Simulation summary

formula	symmetry	case	theory	remark	average volume per atom [A^3/atom]
TlInPBi	Cc	-	MACE-MPA-0 (machine-learned potential)	-	33.3
RuMo2TiN4	P-3m1	-	r2SCAN-L	-	10.0
GePb3	I-42d	-	DFT-PBEsol	-	36.1
LaPdMnGe2	I-4m2	at 20 GPa	DFT-r2SCAN	doubtful	16.9